Computed values

DFT-r2SCAN predicts that CaLa3Ir2 in Ibam has a plasma frequency of 2.45 eV, an RMS Fermi velocity of 3.34 ×10⁵ m/s, a ρ_0λ product of 29.1 ×10⁻¹⁶ Ω m², a lowest free-carrier plasma energy of 2.07 eV, a maximum Drude plasma frequency of 2.90 eV and a ρλ product along the best axis of 22.5 ×10⁻¹⁶ Ω m². r²SCAN+rVV10 gives rhombohedral Ce3Tl3GeSe8 in R-3m, no. 166 a formation energy from the elements of -1.24 eV atom⁻¹.